Computed values

compound; method; remark; BDE(0 K) [eV]
splitting of a free GaClBr molecule into neutral GaCl and Br fragments; CCSD(T)//ωB97X-D3(BJ); not checked against measurements; 1.41
NbO(OH)2 + OH dissociation channel of the isolated NbO(OH)3 molecule; r2SCAN-D4//ωB97X-D3(BJ); not checked against measurements; 5.08